Calculated properties

monoclinic ordered Cd$_{0.5}$Zn$_{0.5}$S (Cm), at a temperature of 300 K
functional: r²SCAN
lattice thermal conductivity (a): 8.3 W/(m K)
lattice thermal conductivity (b): 9.9 W/(m K)
lattice thermal conductivity (c): 9.2 W/(m K)